First-principles data

[HSE] Sc1.5In0.5Si2O7 (space group C2/m), statistically disordered mixed crystal: calculated band gap with spin-orbit coupling = 5.98 eV, calculated gap bowing = 1.67 eV
[HSE] Sr2ZnSbP (space group P21/m), Zn vacancy (remark: further charges may be stable): transition level above valence band (+2/0) = 0.05 eV, transition level below conduction band (+2/0) = 0.94 eV, transition level above valence band (0/-2) = 0.45 eV, transition level below conduction band (0/-2) = 0.54 eV